Simulation summary

According to r²SCAN, monoclinic Zn$_{3}$Ir$_{2}$Ti$_{4}$ (C2/m, No. 12) has an Ir-site V$_{zz}$ of 10.5 ×10²¹ V/m², an electric field gradient asymmetry η at the iridium nucleus of 0.18, a modulus of the iridium nuclear quadrupole coupling e²Qq/h of 208 MHz and a maximum iridium nuclear quadrupole resonance (NQR) frequency of 105 MHz.
At the r²SCAN level, orthorhombic IrFe$_{5}$Ti$_{6}$ (Immm, No. 71) shows an Ir-site V$_{zz}$ of 2.05 ×10²¹ V/m², an electric field gradient asymmetry η at the iridium nucleus of 0.60, a modulus of the iridium nuclear quadrupole coupling e²Qq/h of 40.4 MHz and a maximum iridium nuclear quadrupole resonance (NQR) frequency of 21.4 MHz.
At the r²SCAN level, cubic InPd$_{6}$Sr$_{12}$ (Im-3, No. 204) shows a Sr-site V$_{zz}$ of 3.94 ×10²¹ V/m², an electric field gradient asymmetry η at the strontium nucleus of 0.43, a modulus of the strontium nuclear quadrupole coupling e²Qq/h of 29.1 MHz, a maximum strontium nuclear quadrupole resonance (NQR) frequency of 4.77 MHz, a Pd-site V$_{zz}$ of -6.00 ×10²¹ V/m² and an electric field gradient asymmetry η at the palladium nucleus of 0.83.
At the r²SCAN level, V9Ir (C2/m) shows an Ir-site V$_{zz}$ of 2.47 ×10²¹ V/m², an electric field gradient asymmetry η at the iridium nucleus of 0.05, a modulus of the iridium nuclear quadrupole coupling e²Qq/h of 48.8 MHz and a maximum iridium nuclear quadrupole resonance (NQR) frequency of 24.4 MHz.
According to r²SCAN, Ca2Rh3IrGe4 (P-4m2) has an Ir-site V$_{zz}$ of 3.98 ×10²¹ V/m² and an electric field gradient asymmetry η at the iridium nucleus of 0.00.
At the r²SCAN level, orthorhombic IrRuFeV (Pmmm, No. 47) shows an Ir-site V$_{zz}$ of 16.0 ×10²¹ V/m² and an electric field gradient asymmetry η at the iridium nucleus of 0.31.
According to r²SCAN, orthorhombic CuPtSc (Cmcm, No. 63) has a Pt-site V$_{zz}$ of -21.8 ×10²¹ V/m² and an electric field gradient asymmetry η at the platinum nucleus of 0.39.
At the r²SCAN level, tetragonal AuLa$_{8}$Ge$_{5}$ (I-4, No. 82) shows an Au-site V$_{zz}$ of -38.7 ×10²¹ V/m², an electric field gradient asymmetry η at the gold nucleus of 0.00, a modulus of the gold nuclear quadrupole coupling e²Qq/h of 512 MHz and a maximum gold nuclear quadrupole resonance (NQR) frequency of 256 MHz.